Within DD-PBE0 on r2SCAN geometries, Ir interstitial in a-MgSiO3 (q = -1, midgap Fermi level, mean over the most stable site in each supercell) (remark: not checked against measurements; a learned potential made the glass) is found to have a solution energy relative to a free iridium atom of -1.11 eV.
Within r2SCAN on r2SCAN+rVV10 geometries, one H2 molecule in CaMgSi2O6 in the amorphous state (at the minimum-energy site of one simulation cell, centre 2.6 Å from the closest atom of the guest-free glass, closest contact H···O = 2.42 Å) (remark: not checked against measurements; a learned potential made the glass) is found to have an incorporation energy E_inc (free-gas reference, negative means bound) of -0.10 eV.
Within RPBE on rescaled r2SCAN geometries, a F interstitial (F(i)) in hexagonal ZrB2 [P6/mmm, no. 191] (lowest-energy site, F coordinated by 3 Zr and 8 B, F from HF with H2 as by-product) (remark: not checked against measurements) is found to have a solution energy E_sol excluding zero-point energy of 5.95 eV and a dissolution energy with r2SCAN zero-point correction of 5.93 eV.
Within PBEsol on rescaled r2SCAN geometries, a Br interstitial (Br(i)) in tetragonal TiAl3 [I4/mmm, no. 139] (ground-state configuration, Br kicks out Al and occupies its site, 6 Al + 3 Ti neighbours, host Al off lattice sites, Br supplied by HBr with H2 evolved) (remark: not checked against measurements) is found to have a solution energy E_sol excluding zero-point energy of 4.78 eV and a dissolution energy with r2SCAN zero-point correction of 4.77 eV.
Within PBEsol on r2SCAN geometries, Rh-site Si (Si(Rh)) in cubic RhAl [Pm-3m, no. 221] (remark: not checked against measurements) is found to have a solution energy of Si relative to bulk Si and bulk Rh of 3.37 eV.
Within RPBE on r2SCAN geometries, Mo-site Cr (Cr(Mo)) in hexagonal MoC [P-6m2, no. 187] (chemical potentials bounded by the elemental phases or spontaneous vacancy formation, competing compounds not considered) (remark: not checked against measurements) is found to have a defect formation energy of dissolved Cr, Mo-rich chemical potentials, bulk Cr reference of 0.66 eV and a defect formation energy of dissolved Cr, C-rich chemical potentials, bulk Cr reference of 0.30 eV.
Within DFT-r2SCAN, interstitial Li in Ta [P42/mnm] (remark: not checked against measurements) is found to have a heat of solution of Li from bulk lithium of 3.05 eV.
W-site Ti (Ti(W)) in hexagonal WC [P-6m2, no. 187] (chemical potentials bounded by the elemental phases or spontaneous vacancy formation, competing compounds not considered) was studied in RPBE on r2SCAN geometries (remark: not checked against measurements; may not be converged with the cell's size), where its defect formation energy of dissolved Ti, W-rich chemical potentials, bulk Ti reference equals 0.16 eV and its defect formation energy of dissolved Ti, C-rich chemical potentials, bulk Ti reference equals -0.25 eV.